Crystal; System; Method; Remark; Result
reaction [Pb(CH2N5)(H2O)4]⁺ + CH2N5⁻ ⇌ [Pb(CH2N5)2(H2O)3] + H2O in water; ligand, in any protonation state: 5-aminotetrazolate; ωB97M-V/C-PCM//B3LYP-D4 with no outer waters; the same calculation in ωB97M-V/SMD missed its lab check; decadic logarithm of the complexation constant at 25 °C 3.5
displacement of H2O from [Ru(C3H4N2)2(H2O)4]³⁺ by C3H4N2 to form [Ru(C3H4N2)3(H2O)3]³⁺ in aqueous solution; ligand, in any protonation state: imidazole; ωB97M-V/SMD//B3LYP-D4 with 12 explicit outer waters; "this method missed its lab check; the method's mean absolute error on like measurements is 2.5 log units"; "decadic logarithm of the complexation constant at 25 °C 7.9; standard Gibbs energy of reaction (ΔrG°) at 25 °C -45.3 kJ mol⁻¹"
formation of [Zn(C6H18N4)(H2O)2]²⁺ from [Zn(H2O)6]²⁺ and C6H18N4 with release of 4 H2O in aqueous solution; ligand, in any protonation state: triethylenetetramine; LC-ωPBE-D3(BJ)/SMD//B3LYP-D4 with no outer waters; "the same calculation in ωB97M-V/SMD missed its lab check; the method's mean absolute error on like measurements is 10.4 log units"; decadic logarithm of the complexation constant at 25 °C 29.9
aqueous-phase ligand exchange [Pb(C6H4O2)(H2O)2] + C6H4O2²⁻ → [Pb(C6H4O2)2]²⁻ + 2 H2O; ligand, in any protonation state: catecholate; ωB97M-V/SMD//B3LYP-D4 with 12 explicit outer waters; "this method missed its lab check; the method's mean absolute error on like measurements is 2.5 log units"; "decadic logarithm of the complexation constant at 25 °C 8.0; standard Gibbs energy of reaction (ΔrG°) at 25 °C -45.6 kJ mol⁻¹"
complex formation equilibrium C3H4N2 + [Pb(C3H4N2)(H2O)3]²⁺ ⇌ [Pb(C3H4N2)2(H2O)2]²⁺ + H2O in aqueous medium; ligand, in any protonation state: imidazole; ωB97M-V/SMD//B3LYP-D4 with no outer waters; "this method missed its lab check; the method's mean absolute error on like measurements is 9.3 log units"; "decadic logarithm of the complexation constant at 25 °C 1.1; standard Gibbs energy of reaction (ΔrG°) at 25 °C -6.1 kJ mol⁻¹"
formation of [Ag(C2H2N3)2]⁻ from [Ag(C2H2N3)(H2O)] and C2H2N3⁻ in aqueous solution with release of H2O; ligand, in any protonation state: 1,2,4-triazole; ωB97M-V/SMD//B3LYP-D4 with 12 explicit outer waters plus a DLPNO-CCSD(T) correction found without them; "the same calculation in ωB97M-V/SMD missed its lab check; the method's mean absolute error on like measurements is 2.3 log units"; decadic logarithm of the complexation constant at 25 °C 6.3
displacement of 2 H2O from aqueous [Ce(C2H4O2)(OH)(H2O)7]³⁺ by one C2H3O2⁻ anion to form [Ce(C2H3O2)2(H2O)6]²⁺; ligand, in any protonation state: acetate; r²SCAN-D4/SMD//B3LYP-D4 with 12 explicit outer waters; "the same calculation in ωB97M-V/SMD missed its lab check; the method's mean absolute error on like measurements is 2.9 log units"; decadic logarithm of the complexation constant at 25 °C 6.5
the aqueous equilibrium [Co(C2H3O2)(H2O)5]²⁺ + C2H3O2⁻ ⇌ [Co(C2H3O2)2(H2O)4]⁺ + H2O; ligand, in any protonation state: acetate; ωB97M-V/SMD//B3LYP-D4 with 12 explicit outer waters plus a DLPNO-CCSD(T) correction found without them; "the same calculation in ωB97M-V/SMD missed its lab check; the method's mean absolute error on like measurements is 2.3 log units"; decadic logarithm of the complexation constant at 25 °C 4.2
reaction [Pt(NO3)(H2O)3]⁺ + NO3⁻ ⇌ [Pt(NO3)2(H2O)2] + H2O in water; ligand, in any protonation state: nitrate; PBE0-D3(BJ)/SMD//B3LYP-D4 with no outer waters; "the same calculation in ωB97M-V/SMD missed its lab check; the method's mean absolute error on like measurements is 10.0 log units"; decadic logarithm of the complexation constant at 25 °C 3.4
the aqueous equilibrium [Ce(H2O)8]³⁺ + C3H6NO2⁻ ⇌ [Ce(C3H6NO2)(H2O)7]²⁺ + H2O; ligand, in any protonation state: L-alaninate; LC-ωPBE-D3(BJ)/SMD//B3LYP-D4 with no outer waters; "the same calculation in ωB97M-V/SMD missed its lab check; the method's mean absolute error on like measurements is 10.4 log units"; decadic logarithm of the complexation constant at 25 °C 10.2
the aqueous equilibrium [Ru(CH2N5)(H2O)5]⁺ + CH2N5⁻ ⇌ [Ru(CH2N5)2(H2O)4] + H2O; ligand, in any protonation state: 5-aminotetrazolate; ωB97M-V/SMD//B3LYP-D4 with 12 explicit outer waters; "this method missed its lab check; the method's mean absolute error on like measurements is 2.5 log units"; "decadic logarithm of the complexation constant at 25 °C 8.6; standard Gibbs energy of reaction (ΔrG°) at 25 °C -49.0 kJ mol⁻¹"
aqueous-phase ligand exchange [Pd(C2O4)(H2O)2] + C2O4²⁻ → [Pd(C2O4)2]²⁻ + 2 H2O; ligand, in any protonation state: oxalate; PBE0-D3(BJ)/SMD//B3LYP-D4 with 12 explicit outer waters; "the same calculation in ωB97M-V/SMD missed its lab check; the method's mean absolute error on like measurements is 3.3 log units"; decadic logarithm of the complexation constant at 25 °C 4.9
formation of [Ru(C2H7NO)2(H2O)2]²⁺ from [Ru(C2H7NO)(H2O)4]²⁺ and C2H7NO with release of 2 H2O in aqueous solution; ligand, in any protonation state: ethanolamine; r²SCAN-D4/SMD//B3LYP-D4 with no outer waters; "the same calculation in ωB97M-V/SMD missed its lab check; the method's mean absolute error on like measurements is 10.1 log units"; decadic logarithm of the complexation constant at 25 °C 12.5
complex formation equilibrium [Ce(H2O)8]³⁺ + C5H7NO4²⁻ ⇄ [Ce(C5H7NO4)(H2O)5]⁺ + 3 H2O in aqueous medium; ligand, in any protonation state: L-glutamate; ωB97M-V/SMD//B3LYP-D4 with no outer waters; "this method missed its lab check; the method's mean absolute error on like measurements is 9.3 log units"; "decadic logarithm of the complexation constant at 25 °C 18.4; standard Gibbs energy of reaction (ΔrG°) at 25 °C -104.7 kJ mol⁻¹"
the aqueous equilibrium [Au(H2O)2]⁺ + Br⁻ ⇌ [AuBr(H2O)] + H2O; -; ωB97M-V/SMD//B3LYP-D4 with no outer waters; "this method missed its lab check; the method's mean absolute error on like measurements is 9.3 log units"; "decadic logarithm of the complexation constant at 25 °C 18.5; standard Gibbs energy of reaction (ΔrG°) at 25 °C -105.4 kJ mol⁻¹"
complexation equilibrium [Au(C2H4O2)(OH)(H2O)2]²⁺ + C2H3O2⁻ ⇌ [Au(C2H3O2)2(H2O)2]⁺ + H2O in water; ligand, in any protonation state: acetate; PBE0-D3(BJ)/SMD//B3LYP-D4 with no outer waters; "the same calculation in ωB97M-V/SMD missed its lab check; the method's mean absolute error on like measurements is 10.0 log units"; decadic logarithm of the complexation constant at 25 °C 20.3